| crystal | space group | theory | remark | formation energy referenced to the P2/c phases of MgMoO4 and CaMoO4 [meV atom⁻¹] |
|---|---|---|---|---|
| monoclinic Ca3MgMo4O16 | C2, #5 | MS2 | doubtful: it includes the strain energy of another functional's geometry | 36.96 |